DFT results

When CoTeBr (No. 12) is calculated with HSE06 hybrid DFT, the theoretical band-gap energy is 1.2 eV.